DFT results

[PBEsol ΔSCF on r2SCAN+rVV10 geometries] bare Cu(111), surface Cu atom (bonded to 9 Cu, and to Cl and Al of the adsorbate; 0.1 Å above the adsorbate-free surface's top heavy atom) beside intact adsorbed AlMe2Cl, coverage 1.14 per nm² (remark: its lab check passed, but had no case like this): Cu 2p3/2 XPS peak position on a Fermi-referenced binding-energy scale calibrated with one measured line = 932.70 eV, XPS chemical shift of Cu 2p3/2 from the substrate component = -0.11 eV
[PBEsol on HSE06 geometries] diamond cubic elemental silicon, Tc(i) center, charge -1, spin 1, about Td symmetry, nucleus: Si with 4 Si at 2.35 to 2.36 Å, 4.49 Å from the atom with the most spin, mean of 12 alike (remark: sensitive to the k-mesh): ∫(ρ↑ − ρ↓) dV over the atom's Voronoi cell = 0.013 electrons
[hybrid DFT (HSE06)] zircon-type hafnium(IV) silicate, N(O)–V(O) center, charge 0, spin 1/2, about Cs symmetry, nucleus: O with 1 Si at 1.64 Å and 2 Hf at 2.11 to 2.24 Å, 1.64 Å from the atom with the most spin, mean of 2 alike (remark: this charge is never the stable one): principal component of A(¹⁷O) with the smallest absolute value = -18.1 MHz, oxygen-17 hyperfine interaction tensor eigenvalue with the middle absolute value = -18.5 MHz, ¹⁷O A-tensor eigenvalue of largest magnitude = -38.9 MHz, core correction A1c to the ¹⁷O Fermi-contact hyperfine coupling = 5.18 MHz
[DFT (r2SCAN)] amorphous In-Ga-Zn oxide (In:Ga:Zn = 3:2:1), O atom (bonded to 2 In and 1 Ga; 2.87 Å from the defect) at an O vacancy holding two H (charge 0; as two H on metals; the missing O was bonded to 2 In, 1 Ga and 1 Zn; nearest metals Zn at 1.9 Å, Ga at 2.1 Å, In at 2.5 Å, In at 3.1 Å and In at 3.6 Å) (remark: such values missed their lab check; a learned potential made the glass): NQCC C_Q for ¹⁷O = 5.17 MHz, EFG tensor asymmetry = 0.64